According to DFT-HSE06, K3Bi2V3O12 (space group C2/c) has a calculated minimum direct energy gap of 4.17 eV, a calculated energy gap including spin-orbit interaction of 3.81 eV and a calculated direct gap E_g,dir with spin-orbit coupling included of 3.81 eV.